compound; case; functional; remark; result
a-SiC:H with 42 at.% H (modeled as Si40C44H60); reaction Si-CH3 + HBr → Si-Br + CH4 of one molecule with one Si-CH3 bond, at one 1.87 Å bond picked for a low transition state, with the attacked Si bonded to 1 H and 3 C, and the leaving C to 3 H and 1 Si at angles of 107°, 112° and 114° to the bond, with the molecule beside it, before it reacts; r2SCAN+rVV10; the glass is a bond-switching model; "Bader charge on Si at the site of attack 2.71 e; partial charge (Bader) on the leaving C -0.72 e; atoms-in-molecules (AIM) net charge of the molecule's bromine -0.13 e; Bader charge on the transferred H atom 0.15 e"
phosphosilicate glass (PSG) with P:Si = 1:8 (Si32P4O74 model); reaction Si-O + CH3OH → Si-OCH3 + H-O of one molecule with one Si-O bond, at one 1.61 Å bond picked as typical, with the attacked Si bonded to 4 O, and the leaving O to 2 Si at an angle of 132° to the bond, before the molecule comes; r2SCAN+rVV10; the glass is a bond-switching model; "Bader charge on Si at the site of attack 3.27 e; partial charge (Bader) on the leaving O -1.63 e"
amorphous Si4O5N2; reaction Si-O + HBr → Si-Br + H-O of one molecule with one Si-O bond, at one 1.61 Å bond picked as typical, with the attacked Si bonded to 3 O and 1 N, and the leaving O to 2 Si at an angle of 149° to the bond, at the transition state; r2SCAN+rVV10; "a learned potential made the glass; the attacked bond doesn't fully break"; "Bader charge on Si at the site of attack 3.16 e; partial charge (Bader) on the leaving O -1.54 e; atoms-in-molecules (AIM) net charge of the molecule's bromine -0.70 e; Bader charge on the transferred H atom 0.70 e"
Si30C10O55H30 supercell representing OSG (SiCOH) with 1 terminal methyl per 3 Si; reaction Si-CH3 + H2S → Si-SH + CH4 of one molecule with one Si-CH3 bond, at one 1.84 Å bond picked as typical, with the attacked Si bonded to 3 O and 1 C, and the leaving C to 3 H and 1 Si at angles of 107°, 113° and 114° to the bond, with the molecule beside it, before it reacts; r2SCAN+rVV10; the glass is a bond-switching model; "Bader charge on Si at the site of attack 3.15 e; partial charge (Bader) on the leaving C -0.77 e; atoms-in-molecules (AIM) net charge of the molecule's sulfur 0.05 e; Bader charge on the transferred H atom -0.04 e"
hydrogenated amorphous silicon carbonitride (SiCN:H) with 21% H (modelled as Si46N32C26H28); reaction Si-C + H2 → Si-H + H-C of one molecule with one Si-C bond, at one 2.09 Å bond picked for a low transition state, with the attacked Si bonded to 2 N and 2 C, and the leaving C to 1 H and 3 Si at angles of 101°, 111° and 129° to the bond, with the molecule beside it, before it reacts; r2SCAN+rVV10; the glass is a bond-switching model; "Bader charge on Si at the site of attack 2.80 e; partial charge (Bader) on the leaving C -1.84 e; Bader charge of the molecule-derived attacking H -0.01 e; Bader charge on the transferred H atom -0.02 e"
densified amorphous SiO2; reaction Si-O + NH3 → Si-NH2 + H-O of one molecule with one Si-O bond, at one 1.65 Å bond picked for a low transition state, with the attacked Si bonded to 4 O, and the leaving O to 2 Si at an angle of 123° to the bond, before the molecule comes; r2SCAN+rVV10; the glass is a bond-switching model; "Bader charge on Si at the site of attack 3.26 e; partial charge (Bader) on the leaving O -1.62 e"
Si52N56H16 model of Si-rich a-SiN:H with 13% hydrogen content; reaction Si-H + H2 → Si-H + H2 of one molecule with one Si-H bond, at one 1.46 Å bond picked as typical, with the attacked Si bonded to 1 H, 2 N and 1 Si, and the leaving H to 1 Si, with the molecule beside it, before it reacts; r2SCAN+rVV10; the glass is a bond-switching model; "Bader charge on Si at the site of attack 2.34 e; partial charge (Bader) on the leaving H -0.67 e; Bader charge of the molecule-derived attacking H -0.02 e; Bader charge on the transferred H atom 0.00 e"
amorphous SiBCN network in which 8% of the atoms are hydrogen (simulation cell Si28B24N54C8H10); reaction Si-N + HBr → Si-Br + H-N of one molecule with one Si-N bond, at one 1.66 Å bond picked as typical, with the attacked Si bonded to 3 N and 1 C, and the leaving N to 1 B and 1 Si at an angle of 144° to the bond, before the molecule comes; r2SCAN+rVV10; the glass is a bond-switching model; "Bader charge on Si at the site of attack 3.01 e; partial charge (Bader) on the leaving N -2.19 e"
amorphous SiO_x (x = 1.5) in a supercell of composition Si44O66; reaction Si-Si + H2 → Si-H + H-Si of one molecule with one Si-Si bond, at one 2.34 Å bond picked as typical, with the attacked Si bonded to 2 O and 2 Si, and the leaving Si to 4 Si at angles of 96°, 97° and 104° to the bond, at the transition state; r2SCAN+rVV10; "the glass is a bond-switching model; other bonds change too"; "Bader charge on Si at the site of attack 2.18 e; partial charge (Bader) on the leaving Si 0.23 e; Bader charge of the molecule-derived attacking H -0.45 e; Bader charge on the transferred H atom -0.67 e"
vitreous Na2Si2O5; reaction Si-O + HF → Si-F + H-O of one molecule with one Si-O bond, at one 1.57 Å bond picked for a low transition state, with the attacked Si bonded to 4 O, and the leaving O to 1 Si and 3 Na at angles of 94°, 99° and 127° to the bond, at the transition state; r2SCAN+rVV10; "a learned potential made the glass; other bonds change too; the attacked bond doesn't fully break; a higher saddle may lie on the way"; "Bader charge on Si at the site of attack 3.24 e; partial charge (Bader) on the leaving O -1.50 e; atoms-in-molecules (AIM) net charge of the molecule's fluorine -0.86 e; Bader charge on the transferred H atom 0.66 e"
amorphous SiOₓ with x = 1.75 (modelled as Si40O70); reaction Si-Si + HCl → Si-Cl + H-Si of one molecule with one Si-Si bond, at one 2.3 Å bond picked for a low product, with the attacked Si bonded to 3 O and 1 Si, and the leaving Si to 3 O and 1 Si at angles of 110°, 110° and 111° to the bond, in the product; r2SCAN+rVV10; the glass is a bond-switching model; "Bader charge on Si at the site of attack 3.21 e; partial charge (Bader) on the leaving Si 3.13 e; atoms-in-molecules (AIM) net charge of the molecule's chlorine -0.75 e; Bader charge on the transferred H atom -0.67 e"
hydrogenated a-Si containing 10 atomic percent hydrogen (represented by H12Si108); reaction Si-H + CH3OH → Si-OCH3 + H2 of one molecule with one Si-H bond, at one 1.5 Å bond picked for a low transition state, with the attacked Si bonded to H at 1.50, Si at 2.32, Si at 2.36 and Si at 2.37 Å, and the leaving H to 1 Si, in the product; r2SCAN+rVV10; a learned potential made the glass; "Bader charge on Si at the site of attack 0.96 e; atoms-in-molecules (AIM) net charge of the molecule's oxygen -1.40 e"